According to PET-OMat-S (machine-learned potential), SrSe3 (space group P-421m) has a lowest zone-center optical phonon frequency (negative if imaginary) of 45.35 1/cm.
According to DFT-PBEsol, LiNiRhTa (space group I-4m2) has a B_0 of 183 GPa.
According to DFT-PBEsol, Au2Pt3Rh3Zn4 (space group I4/mmm) (-2.4% uniaxial deformation along [001]) has a near-Fermi-level density of states (DOS, window half-width ≈ 0.4 eV) of 0.715 states/eV per atom, an energy relative to the unstrained structure of 1.290 meV/atom and a σ_uniaxial (tensile > 0) of -1.187 GPa.
According to EAM (force field), AgAu5Pt2 (space group I4/mmm) has a lowest zone-center optical phonon frequency (negative if imaginary) of 48.75 1/cm.
According to DFT-PBEsol, AuBa4C2LiO10 (space group I-42m) has an elastic stiffness c13 of 45.04 GPa, an elastic stiffness c33 of 111.0 GPa, an elastic stiffness c44 of 23.80 GPa, a Poisson's ratio from the Hill-averaged bulk and shear moduli of 0.305, an aggregate compressional wave velocity V_P of 4.401 km/s and a speed of sound (shear waves, polycrystal) of 2.333 km/s.
According to hybrid DFT (HSE06), Os3As2 (space group P-3m1) (+1.5% shear strain between [0001] and [11-20]) (remark: without LO-TO splitting) has a highest optical phonon frequency at Γ of 291 1/cm.
At the SevenNet-0 (machine-learned potential) level, spinel MgV2O4 (space group Fd-3m) (remark: not the ground state) shows a lowest zone-center optical phonon frequency (negative if imaginary) of -71.49 1/cm.
At the MACE-MPA-0 (machine-learned potential) level, RuAsTe (space group P21/c) (+5.4% shear strain between [100] and [010]) shows an energy relative to the unstrained structure of 19.72 meV/atom and a τ of 5.696 GPa.
At the DFT (r2SCAN) level, HfRu3Zr2 (space group P4/mmm) shows a cell volume per atom of 17.2 Å³/atom.
According to hybrid DFT (HSE06), CdH6IrNa (space group F-43m) has a theoretical energy band gap of 4.61 eV.
According to hybrid DFT (HSE06), AuGaTe2 (space group I-42d) has a theoretical energy band gap of 0.27 eV.
At the DSH level, GeLi2Se4Sn (space group Cm) shows a theoretical energy band gap of 2.41 eV.
According to AM05, B2 GaRh (space group Pm-3m) (remark: without LO-TO splitting) has a highest optical phonon frequency at Γ of 198 1/cm.
According to rSCAN, CuGeMn2 (space group P4/mmm) has a near-Fermi-level density of states (DOS, window half-width ≈ 0.2 eV) of 0.631 states/eV per atom, a mean carrier speed at the Fermi energy of 3.672 10⁵ m/s, a DOS spin polarization near E_F of -41.07 % and a maximum local spin moment of 3.139 μB.
At the HLE17 level, Al3AsPSb (space group C222) (remark: doubtful) shows a hole effective mass m_h* harmonically averaged over directions of 0.306 m₀.
According to SevenNet-0 (machine-learned potential), CuNiO2 (space group Pmmm) has a highest Γ-point phonon frequency of the simulation cell of 466.0 1/cm.
According to hybrid DFT (HSE06), CoSn2 (space group I4/mcm) (-1.2% uniaxial deformation along [100]) (remark: without LO-TO splitting) has a highest optical phonon frequency at Γ of 237 1/cm.
At the rev-vdW-DF2 level, COS (space group R3m) shows a lowest zone-center optical phonon frequency (negative if imaginary) of 104.0 1/cm.
At the r2SCAN+SOC level, MgSc2Zn (space group Cmmm) shows a near-Fermi-level density of states (DOS, window half-width ≈ 0.4 eV) of 0.848 states/eV per atom.
According to SevenNet-0 (machine-learned potential), Fe2InSc (space group Fm-3m) has a lowest zone-center optical phonon frequency (negative if imaginary) of 79.53 1/cm.
According to RS-DDH, LiRbS (space group P4/nmm) has a theoretical direct band gap of 4.646 eV.
At the DFT (r2SCAN) level, GeO4Ti (space group Cc) (+1% biaxial strain parallel to (100)) shows an energy relative to the unstrained structure of -0.005 meV/atom and a mean in-plane stress σ_∥ (positive = tensile) of 0.090 GPa.
At the PET-OMAD-S (machine-learned potential) level, Br3Cu (space group R-3m) (remark: without LO-TO splitting) shows a highest optical phonon frequency at Γ of 175 1/cm.
At the DFT (LDA) level, Cs2K2Mg4SbP3 (space group I4mm) shows a hole effective mass m_h* harmonically averaged over directions of 0.621 m₀, a G_H of 15.32 GPa, a Hill Young's modulus E_H of 38.64 GPa, an elastic stiffness c11 of 66.79 GPa and an elastic stiffness c12 of 8.88 GPa.
At the rSCAN level, Pt3Si3Ti2Zr (space group P3m1) (remark: doubtful: it includes the strain energy of another functional's geometry) shows an E_form of -1.03 eV/atom.
At the rVV10 level, PtMo2S3Se3 (space group P3m1) shows an E_form of -0.44 eV/atom.
At the DFT-PBEsol level, BCo (space group Cmcm) shows a lowest zone-center optical phonon frequency (negative if imaginary) of 202.7 1/cm.
According to DFT-PBEsol, PdTl2F6 (space group Fm-3m) has a lowest zone-center optical phonon frequency (negative if imaginary) of 39.05 1/cm, a mean clamped-ion dielectric constant of 3.135, an isotropically averaged refractive index n(λ → ∞) of 1.770 and a birefringence (n_e − n_o) of 0.000.
At the PET-OMat-S (machine-learned potential) level, Ca2GaIrN (space group P4/mmm) shows a B_0 of 78 GPa.
At the r2SCAN+rVV10 level, Ta5Rh2 (space group I4/mmm) shows an E_form of -0.26 eV/atom.
According to PET-MAD-S 1.6 (machine-learned potential), CdMgSTe (space group Pm) has a lowest zone-center optical phonon frequency (negative if imaginary) of 27.89 1/cm.
According to DFT (r2SCAN), Y2PdAg (space group P4/mmm) (-2% biaxial strain in the (110) plane) has a cell volume per atom of 22.2 Å³/atom.